DFT results

| Formula | Symmetry | Case | Functional | Result |
|---|---|---|---|---|
| SrCaNI | P-6m2 | - | LDA | calculated energy band gap 2.02 eV |
| Zr-Ir-Ga compound Zr2Ir3Ga2 | R-3m | - | vdW-DF-C09 | calculated energy band gap 0.00 eV |
| WAlO4 (tungsten aluminum oxide) | P2_1/c | - | PBEsol | E_form -2.43 eV atom⁻¹ |
| WH | P63/mmc | -4.5% biaxial strain in the (0001) plane | LDA | cell volume per atom 8.1 Å³ per atom |